## CaSnN2 (calcium tin nitride) (space group R-3m)
DD-RSH-CAM with spin-orbit coupling results
calculated excess of the least direct gap over the band gap by DD-RSH-CAM: 0.09 eV

## TiTaSe4 (titanium tantalum selenide) (space group Cm)
r2SCAN+rVV10 results
remark: the magnetic order is undecided
magnetic moment: 0.17 μB per atom

## Sr2Pt2Cd intermetallic (space group Immm), (011) slab
PBE results
surface energy: 0.65 J/m²

## Ti5AlSb2 (titanium aluminum antimonide) (space group I4/mcm), (101) slab
r²SCAN results
surface energy: 1.68 J/m²

## SnS2 (tin sulfide) (space group Fd-3m)
HSE06+D3 results
calculated least direct gap: 2.19 eV
density: 4.54 g/cm³
energy above competing phases: -77 meV/atom
experimental value: SnS2 (CdI2 type (C6), P-3m1): smallest direct gap = 2.88 eV (direct transition, optical absorption); SnS2 (α): density = 4.5 g/cm³

## Ta2SiB2 (space group Pmmn)
r2SCAN+rVV10 results
calculated band gap: 0.00 eV

## NdCuO2 (neodymium copper oxide) (space group P63/mmc)
a learned potential, on slabs that it relaxed and DFT didn't results
mean surface energy of the equilibrium shape, from slabs that a learned potential relaxed and DFT didn't: 0.97 J/m²
share of the equilibrium shape on its main form of face, from slabs that a learned potential relaxed and DFT didn't: 47 %
flatness of the equilibrium shape, from slabs that a learned potential relaxed and DFT didn't: 1
elongation of the equilibrium shape, from slabs that a learned potential relaxed and DFT didn't: 1.65
sphericity of the equilibrium shape, from slabs that a learned potential relaxed and DFT didn't: 0.90

## LiIrP (space group P4/nmm)
r2SCAN+rVV10 results
magnetic moment: 0.00 μB per atom

## GaSb, doped with 10^18.82 cm⁻³ Mg, grown at 700 °C with anion share 0.6
Our DFT code (r2SCAN) results
log10 of the holes per cm³: 18.92
acceptor level: 0.0102 eV
log10 of the compensating charge per cm³: 13.06
supersaturation: -0.404 eV

## CuHgSBr (space group Pbam)
r²SCAN results
magnetic moment: 0.00 μB per atom

## GaAs, doped with 10^20.1 cm⁻³ Mg, grown at 550 °C with anion share 0.42
VASP (PBEsol) results
remark: in holes, at the solubility limit
log10 of the doping limit per cm³: 18.80

## 1.4-micron InP layer with 3E16/cm³ doping
PBEsol results
energy above the binaries: 0.0 meV per atom

## GaInPSb on InAs (ε = −0.65%) with cation-first stacking
HSE06 with PBE spin-orbit shift and PBE potential alignment results
remark: positive if it keeps its carrier in the second material
valence band offset: -0.328 eV
conduction band offset: 0.318 eV

## Al4Ga32N36 doped with carbon
VASP (PBE) results
level above the valence edge: 0.4737 eV
barrier to hole capture: 0.104 eV
DLTS peak temperature: 208 K
luminescence energy: 2.86 eV

## diamond C(111):F surface (ε = −2%)
PBEsol results
grafting energy: 1.33 eV per site

## BiSbBr6 (space group R3)
HSE06+D3 results
formation energy: -0.68 eV per atom

## 4H-SiC, doped with 10^18.7 cm⁻³ Al, grown at 2200 °C with anion share 1
VASP (PBEsol with hybrid band edges) results
log10 of the holes per cm³: 16.38
acceptor level: 0.354 eV
log10 of the compensating charge per cm³: 15.28
supersaturation: -1.33 eV

## TiN: the TiN(001) surface with 2 Cl and 1 H added, and 1 Ti removed, structure 23adff
Our DFT code (PBEsol) results
energy from the start: -2.30 eV

## Li3CaH5 (lithium calcium hydride) (space group Cmcm)
PBE results
density: 1.24 g/cm³
energy above competing phases: 50 meV/atom
cohesive energy: 2.42 eV/atom

## LiY2O2N (space group P-3m1), face: (0 0 1)
r²SCAN results
share of the equilibrium shape on {0001}: 27 %

## Sr2CuO2Br (space group R-3m)
r2SCAN+rVV10 results
magnetic moment: 0.00 μB per atom

## KAlGe2O6 (space group C2/c)
a learned potential, which relaxed it where DFT didn't results
volume, as a learned potential alone relaxes it: 11.61 Å³ per atom
formation energy, as a learned potential alone relaxes it: -2.390 eV per atom
energy above rivals, as a learned potential alone relaxes it: 48 meV per atom

## +0.8%-strained GaP with one Cd atom knocked off its site
PBEsol with the dimer method results
barrier against return: 0.220 eV

## YAlSi (yttrium aluminum silicide) (space group Cmcm), (001) slab
r²SCAN results
surface energy: 1.26 J/m²